Simulation summary

Task: estimate the r2SCAN+rVV10 result for C30H34O2 (space group P-1, No. 2).
Answer: EFG tensor eigenvalue V_zz for O -18.9 ×10²¹ V/m², η of the EFG at O 0.31, absolute value of eQV_zz/h at the oxygen nucleus 11.7 MHz and highest NQR transition frequency for O 3.45 MHz